DFT results

PET-OMat-S (machine-learned potential) gives Cd4Mg2Zn2Se3Te5 (space group Pm) an incompressibility of 39 GPa.

rigid-ion Morse (force field) gives SnGeTi₂O₈ (space group Pmmm) an incompressibility of 237 GPa.

MACE-MPA-0 (machine-learned potential) gives In2AlGaO6 (space group R3) an incompressibility of 180 GPa.

SevenNet-l3i5+D3(BJ) (machine-learned potential) predicts that YTaBr₄Cl₄ (space group P2) has an incompressibility of 12 GPa.

MACE-MPA-0 (machine-learned potential) gives Cu₃AgSO (space group R3m) (remark: doubtful: it relaxed to a cell whose proportions differ from the given one's by over 8%) an incompressibility of 45 GPa.

PET-MAD-S 1.6 (machine-learned potential) gives Ga2Al2Sb3As (space group Fmm2) an incompressibility of 54 GPa.

PBEsol predicts that HfGe2SiO8 (space group Cmmm) has an incompressibility of 236 GPa.

PET-MAD-S 1.6 (machine-learned potential) gives LaPt₂GeSi (space group P4/nmm) an incompressibility of 118 GPa.